Computed values

An O atom (of a hydroxyl; neighbours Zn at 2.03 Å (which has 3 O), Zn at 2.10 Å (3 O), Zn at 2.10 Å (4 O); H at 1.010 Å; 1.01 Å from the defect) at interstitial H (charge -1; as a hydroxyl; nearest metals Zn at 2.5 Å, Ga at 2.7 Å, Zn at 2.7 Å, In at 2.9 Å and In at 2.9 Å) in a-In–Ga–Zn–O with cation ratio In:Ga:Zn = 2:1:3 was studied in DFT (r2SCAN) (remark: not checked against measurements; a learned potential made the glass; it may ionize in a larger cell; metals trap two of the electrons, and in HSE06 such forms are almost never as stable as charge +1; includes a lasting rearrangement of the glass; without the cell's charged background, about 0.2 eV higher per unit of positive charge; with the core hole its sign may differ), where its initial-state oxygen 1s core-electron binding energy minus its mean value in the film without defects equals 0.42 eV and its O 1s binding energy shift in the initial-state approximation, relative to the same atom without the defect equals 0.48 eV. An O atom (bonded to 3 Ga and 1 Zn; to 2 Ga and 1 Zn without the defect; 2.88 Å from the defect) at an O vacancy (charge +2; the missing O was bonded to 2 Ga and 1 Zn; nearest metals Zn at 2.2 Å, Ga at 2.4 Å, Ga at 2.9 Å, Zn at 3.3 Å and Ga at 3.3 Å) in Ga-Zn-O in the amorphous phase (Ga:Zn at. ratio 5:1) was studied in DFT (r2SCAN) (remark: not checked against measurements; a learned potential made the glass; includes a lasting rearrangement of the glass; without the cell's charged background, about 0.2 eV higher per unit of positive charge; with the core hole its sign may differ), where its initial-state oxygen 1s core-electron binding energy minus its mean value in the film without defects equals 0.34 eV and its O 1s binding energy shift in the initial-state approximation, relative to the same atom without the defect equals 0.48 eV. Within DFT (r2SCAN), an O atom (bonded to 3 Ga; 2.58 Å from the defect) at an O vacancy holding one H (charge -1; as H on metal; the missing O was bonded to 1 In and 2 Ga; nearest metals Ga at 1.7 Å, Ga at 1.9 Å, In at 2.2 Å, In at 3.2 Å and Ga at 3.5 Å) in In-Ga-O in the amorphous phase (In:Ga at. ratio 1:2) (remark: not checked against measurements; a learned potential made the glass; the structure isn't a minimum in HSE06; metals trap two of the electrons, and in HSE06 such forms are almost never as stable as charge +1; without the cell's charged background, about 0.2 eV higher per unit of positive charge; with the core hole its sign may differ) is found to have an initial-state oxygen 1s core-electron binding energy minus its mean value in the film without defects of 0.20 eV and an O 1s binding energy shift in the initial-state approximation, relative to the same atom without the defect of -0.07 eV. An O atom (bonded to 2 In and 2 Zn; 3.06 Å from the defect) at interstitial H (charge -1; as H on metal; nearest metals In at 1.9 Å, In at 1.9 Å, Ga at 3.2 Å, Ga at 3.3 Å and Ga at 3.3 Å) in a-In–Ga–Zn–O with cation ratio In:Ga:Zn = 3:1:1 was studied in DFT (r2SCAN) (remark: not checked against measurements; a learned potential made the glass; usually not the lowest form at this charge; without the cell's charged background, about 0.2 eV higher per unit of positive charge; with the core hole its sign may differ), where its initial-state oxygen 1s core-electron binding energy minus its mean value in the film without defects equals 0.12 eV and its O 1s binding energy shift in the initial-state approximation, relative to the same atom without the defect equals -0.05 eV. Within DFT (r2SCAN), an O atom (bonded to 4 Ga; 3.46 Å from the defect) at interstitial H (charge -1; as H on metal; nearest metals Ga at 1.6 Å, Ga at 1.8 Å, Ga at 2.8 Å, Ga at 2.9 Å and Ga at 3.0 Å) in Ga2O3 (amorphous) (remark: not checked against measurements; a learned potential made the glass; usually not the lowest form at this charge; without the cell's charged background, about 0.2 eV higher per unit of positive charge; with the core hole its sign may differ) is found to have an initial-state oxygen 1s core-electron binding energy minus its mean value in the film without defects of -0.55 eV and an O 1s binding energy shift in the initial-state approximation, relative to the same atom without the defect of 0.04 eV. An O atom (neighbours In at 2.08 Å (which has 4 O), In at 2.11 Å (5 O), In at 2.17 Å (6 O)) in In2O3 (amorphous) (melt-quench model no. 7, without defects) was studied in DFT (r2SCAN) (remark: not checked against measurements; a learned potential made the glass), where its initial-state oxygen 1s core-electron binding energy minus its mean value in the film without defects equals -0.25 eV. An O atom (bonded to 2 In and 1 Zn; to 3 In and 1 Zn without the defect; 2.99 Å from the defect) at an O vacancy (charge +2; the missing O was bonded to 2 In and 1 Zn; nearest metals Zn at 1.9 Å, In at 1.9 Å, In at 2.3 Å, In at 3.1 Å and In at 3.2 Å) in a-In–Ga–Zn–O with cation ratio In:Ga:Zn = 4:1:1 was studied in DFT (r2SCAN) (remark: not checked against measurements; a learned potential made the glass; without the cell's charged background, about 0.2 eV higher per unit of positive charge; with the core hole its sign may differ), where its initial-state oxygen 1s core-electron binding energy minus its mean value in the film without defects equals 0.04 eV and its O 1s binding energy shift in the initial-state approximation, relative to the same atom without the defect equals 0.12 eV. Within DFT (r2SCAN), an O atom (bonded to 3 Ga and 1 Zn; 2.61 Å from the defect) at an O vacancy holding two H (charge +2; as one H on metal and a hydroxyl; the missing O was bonded to 1 In, 1 Ga and 2 Zn; nearest metals Zn at 1.9 Å, Zn at 2.0 Å, Ga at 2.2 Å, In at 2.4 Å and Ga at 3.5 Å) in amorphous In-Ga-Zn oxide (In:Ga:Zn = 1:4:1) (remark: not checked against measurements; a learned potential made the glass; the structure isn't a minimum in HSE06; without the cell's charged background, about 0.2 eV higher per unit of positive charge; with the core hole its sign may differ) is found to have an initial-state oxygen 1s core-electron binding energy minus its mean value in the film without defects of 0.29 eV and an O 1s binding energy shift in the initial-state approximation, relative to the same atom without the defect of -0.04 eV. An O atom (bonded to 2 In and 1 Ga; 2.68 Å from the defect) at an O vacancy holding one H (charge +1; as H on metal; the missing O was bonded to 1 In and 2 Ga; nearest metals Ga at 1.7 Å, Ga at 2.1 Å, In at 2.5 Å, Ga at 3.0 Å and Zn at 3.6 Å) in a-In–Ga–Zn–O with cation ratio In:Ga:Zn = 3:2:1 was studied in DFT (r2SCAN) (remark: not checked against measurements; a learned potential made the glass; without the cell's charged background, about 0.2 eV higher per unit of positive charge; with the core hole its sign may differ), where its initial-state oxygen 1s core-electron binding energy minus its mean value in the film without defects equals -0.21 eV and its O 1s binding energy shift in the initial-state approximation, relative to the same atom without the defect equals -0.06 eV. An O atom (bonded to 1 Ga and 3 Zn; 3.81 Å from the defect) at interstitial H (charge -1; as H on metal; nearest metals Zn at 1.6 Å, Zn at 1.8 Å, Zn at 3.0 Å, Zn at 3.0 Å and Zn at 3.2 Å) in Ga-Zn-O in the amorphous phase (Ga:Zn at. ratio 1:5) was studied in DFT (r2SCAN) (remark: not checked against measurements; a learned potential made the glass; usually not the lowest form at this charge; without the cell's charged background, about 0.2 eV higher per unit of positive charge; with the core hole its sign may differ), where its initial-state oxygen 1s core-electron binding energy minus its mean value in the film without defects equals -0.11 eV and its O 1s binding energy shift in the initial-state approximation, relative to the same atom without the defect equals -0.16 eV. Within DFT (r2SCAN), an O atom (bonded to 1 Ga and 2 Zn; 3.28 Å from the defect) at an O vacancy holding one H (charge +1; as H on metal; the missing O was bonded to 1 Ga and 3 Zn; nearest metals Zn at 1.7 Å, Zn at 2.0 Å, Ga at 2.1 Å, Zn at 2.9 Å and Ga at 3.4 Å) in Ga-Zn-O in the amorphous phase (Ga:Zn at. ratio 1:1) (remark: not checked against measurements; a learned potential made the glass; without the cell's charged background, about 0.2 eV higher per unit of positive charge; with the core hole its sign may differ) is found to have an initial-state oxygen 1s core-electron binding energy minus its mean value in the film without defects of -0.19 eV and an O 1s binding energy shift in the initial-state approximation, relative to the same atom without the defect of 0.21 eV. An O atom (bonded to 1 In and 2 Ga; to 1 In and 3 Ga without the defect; 2.36 Å from the defect) at an O vacancy (charge +2; the missing O was bonded to 1 In, 1 Ga and 1 Zn; nearest metals Zn at 2.3 Å, In at 2.4 Å, Ga at 2.6 Å, In at 3.0 Å and In at 3.2 Å) in a-In–Ga–Zn–O with cation ratio In:Ga:Zn = 2:3:1 was studied in DFT (r2SCAN) (remark: not checked against measurements; a learned potential made the glass; includes a lasting rearrangement of the glass; without the cell's charged background, about 0.2 eV higher per unit of positive charge; with the core hole its sign may differ), where its initial-state oxygen 1s core-electron binding energy minus its mean value in the film without defects equals 0.07 eV and its O 1s binding energy shift in the initial-state approximation, relative to the same atom without the defect equals -0.42 eV.